Computed values

Within r²SCAN, zinc tin nitride (ZnSnN2) [Pm] is found to have a magnetic moment per atom of 0.00 μB/atom.

TlBO3 [Pnma] was studied in r²SCANh, where its computed band-gap energy equals 1.18 eV.

CaPt2Al [R-3m] was studied in PBE, where its cell volume per atom equals 18.4 Å³ per atom.

Within r²SCAN, Au3TaS4 [P-43m] is found to have a mass density of 7.15 g/cm³, a decomposition energy (negative if stable) of 133 meV/atom and an atomisation energy per atom of 4.15 eV/atom.

BaMn2O3 [Immm] (start: r²SCAN) was studied in G0W0@r²SCAN, where its fundamental gap from single-shot GW on top of r²SCAN equals 2.33 eV, its spin-conserving Eg^dir (G0W0/r²SCAN) equals 2.61 eV, its spin splitting of the conduction band edge (r2SCAN+G0W0) equals 0.00 eV and its valence band edge spin splitting (G0W0 on r2SCAN) equals 0.00 eV.

Within HSE06, CsLu6SbS11 [Pm] is found to have a computed Eg^dir of 2.22 eV.

SrBeF4 [I41/a] was studied in PBE, where its magnetic moment per atom equals 0.00 μB/atom.

Cs3Fe4S6 [P-1] was studied in r²SCAN, where its E_f equals -1.00 eV/atom.

Cu2ZnGa2S5 [C222] was studied in HSE06, where its computed Eg^dir equals 2.19 eV.

Within PBE, Ni2Ga2Sn [P-3m1] is found to have an E_f of -0.25 eV/atom.

Within r²SCAN+U, NiMn2O6 [Pnnm] is found to have a cell volume per atom of 10.1 Å³ per atom.

Ac2NiCoO6 [Fm-3m] was studied in r²SCAN, where its cell volume per atom equals 11.8 Å³ per atom.